First-principles data

Compound; Space group; System; Theory; Remark; Result
HfSe2 monolayer on a polar CuInP2Se6 monolayer; -; HfSe2(√3×√3)/polar layer(1×1), interlayer twist 30°, polar layer strained to commensurability, its Cu side at the interface, its dipole toward the interface; rev-vdW-DF2; not checked against measurements; calculated bandgap energy 0.5 eV
silicon carbide; #216; (110) slab, slab thickness 18.5 Å, 1×1 surface unit cell, geometry optimized, interplanar distance at the cut 1.54 Å, mixed Si/C termination on both faces; r2SCAN; may be a surface state; E_vac − E_HOMO 5.66 eV
clean Mo(110) surface versus an a-SiO2 surface with 4.1 OH groups per nm²; -; "initial uptake of Mo(CO)6 after the inhibitor acetylacetone (enol) (100 Pa; a layer with a one-molecule gap in each cell wherever it stays), partial pressure of the precursor: 10 Pa"; transition-state theory on rev-vdW-DF2//r²SCAN+rVV10 (no better than guessing on published processes); "this method missed its lab check on sticking probabilities; first steps on ideal surfaces, not a film's selectivity; one patch of a glass that a learned potential made; the slab has a lower form; this approach missed its lab check on selectivity; uptake on Mo(110) is rough"; "orders of magnitude by which uptake on Mo(110) is faster than on SiO2 at 150 °C 10.7; orders of magnitude by which uptake on Mo(110) is faster than on SiO2 at 250 °C 8.2; orders of magnitude by which uptake on Mo(110) is faster than on SiO2 at 350 °C 6.4"
unimolecular decomposition TaFCl⁻ → Cl + TaF⁻ in vacuum; -; -; ωB97M-V//ωB97X-D3(BJ); "not checked against measurements; a ground state's spin is unsure"; fragmentation energy at 0 K 5.87 eV